DFT results

r2SCAN+D3(BJ) predicts that ordered BCl1.5I1.5 (space group No. 6) has a calculated minimum vertical band gap of 3.541 eV.

hybrid DFT (HSE06) predicts that In3Ga2Al2N7 (space group No. 119) has a calculated minimum vertical band gap of 1.857 eV.